## Li2AgPb in No. 216
anisotropic Eliashberg theory in PBEsol, with spin-orbit coupling results
Tc (anisotropic Eliashberg + SOC): 0.5 K

## ThPb3 in Pm-3m
anisotropic Eliashberg theory in PBEsol, with spin-orbit coupling results
Tc (anisotropic Eliashberg + SOC): 3.0 K

## LuAgPb in No. 216
anisotropic Eliashberg theory in PBEsol, with spin-orbit coupling results
Tc (anisotropic Eliashberg + SOC): 0.0 K

## B2 thorium monotelluride
anisotropic Eliashberg theory in PBEsol, with spin-orbit coupling results
Tc (anisotropic Eliashberg + SOC): 0.0 K

## B1 tantalum carbide
anisotropic Eliashberg theory in PBEsol, with spin-orbit coupling results
Tc (anisotropic Eliashberg + SOC): 8.1 K

## Tc2OsC in P-6m2
anisotropic Eliashberg theory in PBEsol, with spin-orbit coupling results
Tc (anisotropic Eliashberg + SOC): 0.4 K